Simulation summary

| formula | case | theory | remark | result |
|---|---|---|---|---|
| the gas-phase reaction Rh(C5Me5)(CO)2 → Rh(C5Me5)(CO) + CO | - | ωB97M-V//PBE0-D3(BJ) | not checked against measurements; a ground state's spin is unsure | bond dissociation enthalpy, ΔH_298 208.3 kJ mol⁻¹; G(products) − G(reactants) at 298 K and 1 bar 161 kJ mol⁻¹; G(products) − G(reactants) at 500 K and 1 bar 128 kJ mol⁻¹; G(products) − G(reactants) at 700 K and 1 bar 95 kJ mol⁻¹ |
| the gas-phase reaction MoO2(acac)2 → MoO2(acac) + acac | acac: acetylacetonato | CCSD(T)//PBE0-D3(BJ) | not checked against measurements | bond dissociation enthalpy, ΔH_298 319.5 kJ mol⁻¹ |
| gas-phase reaction WF5(OH) → WF5 + OH | - | ωB97M(2)//PBE0-D3(BJ) | not checked against measurements | bond dissociation enthalpy, ΔH_298 405.0 kJ mol⁻¹ |
| the gas-phase reaction YCl3(PMe3) → YCl3 + PMe3 | - | r2SCAN-D4//PBE0-D3(BJ) | not checked against measurements | bond dissociation enthalpy, ΔH_298 141.2 kJ mol⁻¹ |
| gas-phase reaction Cr(iPr-fmd)3 → Cr(iPr-fmd)2 + iPr-fmd | iPr-fmd: N,N'-diisopropylformamidinato | r2SCAN-D4//PBE0-D3(BJ) | not checked against measurements | bond dissociation enthalpy, ΔH_298 296.0 kJ mol⁻¹ |
| the gas-phase reaction GeCl4(AsH3) → GeCl4 + AsH3 | - | PBE0-D3(BJ) | not checked against measurements; a ligand is only loosely held | bond dissociation enthalpy, ΔH_298 4.8 kJ mol⁻¹; molar reaction entropy Δ_rS_m at 298 K and 1 bar 87 J/(mol K) |
| gas-phase reaction AlH2(OtBu) → AlH2 + OtBu | - | r2SCAN-D4//PBE0-D3(BJ) | not checked against measurements | bond dissociation enthalpy, ΔH_298 461.0 kJ mol⁻¹ |
| the gas-phase reaction BF3(OH2) → BF3 + H2O | - | ωB97M-V//PBE0-D3(BJ) | this method missed its lab check | bond dissociation enthalpy, ΔH_298 33.8 kJ mol⁻¹; G(products) − G(reactants) at 298 K and 1 bar -4 kJ mol⁻¹; G(products) − G(reactants) at 500 K and 1 bar -30 kJ mol⁻¹; G(products) − G(reactants) at 700 K and 1 bar -55 kJ mol⁻¹ |
| gas-phase reaction SnH3(SiMe3) → SnH3 + SiMe3 | - | CCSD(T)//PBE0-D3(BJ) | - | bond dissociation enthalpy, ΔH_298 288.3 kJ mol⁻¹ |
| gas-phase reaction PbCl → Pb + Cl | - | CCSD(T)//PBE0-D3(BJ) | spin-orbit coupling is treated only roughly | bond dissociation enthalpy, ΔH_298 298.9 kJ mol⁻¹ |
| gas-phase reaction GeH3(OH) → GeH2(OH) + H | - | ωB97M-V//PBE0-D3(BJ) | - | bond dissociation enthalpy, ΔH_298 343.0 kJ mol⁻¹; G(products) − G(reactants) at 298 K and 1 bar 308 kJ mol⁻¹; G(products) − G(reactants) at 500 K and 1 bar 283 kJ mol⁻¹; G(products) − G(reactants) at 700 K and 1 bar 257 kJ mol⁻¹ |
| the gas-phase reaction Co(acac)(C2H4)2 → Co(acac)(C2H4) + C2H4 | acac: acetylacetonato | ωB97M-V//PBE0-D3(BJ) | this method missed its lab check; a ground state's spin is unsure | bond dissociation enthalpy, ΔH_298 49.6 kJ mol⁻¹; G(products) − G(reactants) at 298 K and 1 bar 0.0 kJ mol⁻¹; G(products) − G(reactants) at 500 K and 1 bar -34 kJ mol⁻¹; G(products) − G(reactants) at 700 K and 1 bar -67 kJ mol⁻¹ |
| gas-phase reaction SbCl → Sb + Cl | - | r2SCAN-D4//PBE0-D3(BJ) | - | bond dissociation enthalpy, ΔH_298 314.3 kJ mol⁻¹ |
| gas-phase reaction BiH3 → BiH2 + H | - | ωB97M-V//PBE0-D3(BJ) | not checked against measurements | bond dissociation enthalpy, ΔH_298 243.2 kJ mol⁻¹; G(products) − G(reactants) at 298 K and 1 bar 209 kJ mol⁻¹; G(products) − G(reactants) at 500 K and 1 bar 184 kJ mol⁻¹; G(products) − G(reactants) at 700 K and 1 bar 160 kJ mol⁻¹ |
| gas-phase reaction Sn(NMe2)3(OH) → Sn(NMe2)2(OH) + NMe2 | - | CCSD(T)//PBE0-D3(BJ) | not checked against measurements | bond dissociation enthalpy, ΔH_298 244.3 kJ mol⁻¹ |
| gas-phase reaction MgCp(SH) → MgCp + SH | - | ωB97M(2)//PBE0-D3(BJ) | not checked against measurements | bond dissociation enthalpy, ΔH_298 346.3 kJ mol⁻¹ |
| the gas-phase reaction Ru(EtCp)Me(CO)2 → Ru(EtCp)(CO)2 + Me | - | PBE0-D3(BJ) | not checked against measurements | bond dissociation enthalpy, ΔH_298 226.1 kJ mol⁻¹; molar reaction entropy Δ_rS_m at 298 K and 1 bar 169 J/(mol K) |
| gas-phase reaction Sb(vinyl)Cl2 → SbCl2 + vinyl | - | ωB97M-V//PBE0-D3(BJ) | not checked against measurements | bond dissociation enthalpy, ΔH_298 274.0 kJ mol⁻¹; G(products) − G(reactants) at 298 K and 1 bar 223 kJ mol⁻¹; G(products) − G(reactants) at 500 K and 1 bar 186 kJ mol⁻¹; G(products) − G(reactants) at 700 K and 1 bar 151 kJ mol⁻¹ |
| gas-phase reaction SiMe3(NMe2) → SiMe2(NMe2) + Me | - | r2SCAN-D4//PBE0-D3(BJ) | - | bond dissociation enthalpy, ΔH_298 346.2 kJ mol⁻¹ |
| gas-phase reaction Rh(Me-amd)(CO)2 → Rh(Me-amd)(CO) + CO | Me-amd: N,N'-dimethylacetamidinato | ωB97M-V//PBE0-D3(BJ) | not checked against measurements | bond dissociation enthalpy, ΔH_298 198.1 kJ mol⁻¹; G(products) − G(reactants) at 298 K and 1 bar 151 kJ mol⁻¹; G(products) − G(reactants) at 500 K and 1 bar 119 kJ mol⁻¹; G(products) − G(reactants) at 700 K and 1 bar 87 kJ mol⁻¹ |
| gas-phase reaction As(NH2)3 → As(NH2)2 + NH2 | - | ωB97M-V//PBE0-D3(BJ) | not checked against measurements | bond dissociation enthalpy, ΔH_298 295.2 kJ mol⁻¹; G(products) − G(reactants) at 298 K and 1 bar 245 kJ mol⁻¹; G(products) − G(reactants) at 500 K and 1 bar 210 kJ mol⁻¹; G(products) − G(reactants) at 700 K and 1 bar 177 kJ mol⁻¹ |
| the gas-phase reaction AuCl(vtms) → AuCl + SiMe3(vinyl) | vtms: vinyltrimethylsilane | CCSD(T)//PBE0-D3(BJ) | - | bond dissociation enthalpy, ΔH_298 212.0 kJ mol⁻¹ |
| gas-phase reaction As(OH)3 → As(OH)2 + OH | - | r2SCAN-D4//PBE0-D3(BJ) | not checked against measurements | bond dissociation enthalpy, ΔH_298 372.0 kJ mol⁻¹ |
| gas-phase reaction BCl2(OPh) → BCl2 + OPh | - | ωB97M-V//PBE0-D3(BJ) | not checked against measurements | bond dissociation enthalpy, ΔH_298 488.5 kJ mol⁻¹; G(products) − G(reactants) at 298 K and 1 bar 435 kJ mol⁻¹; G(products) − G(reactants) at 500 K and 1 bar 397 kJ mol⁻¹; G(products) − G(reactants) at 700 K and 1 bar 359 kJ mol⁻¹ |
| the gas-phase reaction Hf(MeCp)Et3 → Hf(MeCp)Et2 + Et | - | ωB97M-V//PBE0-D3(BJ) | not checked against measurements | bond dissociation enthalpy, ΔH_298 310.0 kJ mol⁻¹; G(products) − G(reactants) at 298 K and 1 bar 254 kJ mol⁻¹; G(products) − G(reactants) at 500 K and 1 bar 215 kJ mol⁻¹; G(products) − G(reactants) at 700 K and 1 bar 175 kJ mol⁻¹ |
| gas-phase reaction GaCl2(NHMe) → GaCl2 + NHMe | - | CCSD(T)//PBE0-D3(BJ) | not checked against measurements | bond dissociation enthalpy, ΔH_298 344.2 kJ mol⁻¹ |
| gas-phase reaction Mo(nPr)Cl5 → MoCl5 + nPr | - | ωB97M(2)//PBE0-D3(BJ) | - | bond dissociation enthalpy, ΔH_298 89.1 kJ mol⁻¹ |
| the gas-phase reaction ScCl2(OtBu) → ScCl2 + OtBu | - | PBE0-D3(BJ) | not checked against measurements | bond dissociation enthalpy, ΔH_298 480.6 kJ mol⁻¹; molar reaction entropy Δ_rS_m at 298 K and 1 bar 159 J/(mol K) |
| gas-phase reaction TaMe4 → TaMe3 + Me | - | CCSD(T)//PBE0-D3(BJ) | a ground state's spin is unsure | bond dissociation enthalpy, ΔH_298 290.4 kJ mol⁻¹ |
| the gas-phase reaction Cr(CO)5(PEt3) → Cr(CO)5 + PEt3 | - | ωB97M(2)//PBE0-D3(BJ) | this method missed its lab check | bond dissociation enthalpy, ΔH_298 238.6 kJ mol⁻¹ |
| gas-phase reaction MoOCl3 → MoCl3 + O | - | CCSD(T)//PBE0-D3(BJ) | not checked against measurements | bond dissociation enthalpy, ΔH_298 586.4 kJ mol⁻¹ |
| gas-phase reaction W(PF3)6 → W(PF3)5 + PF3 | - | r2SCAN-D4//PBE0-D3(BJ) | this method missed its lab check | bond dissociation enthalpy, ΔH_298 208.7 kJ mol⁻¹ |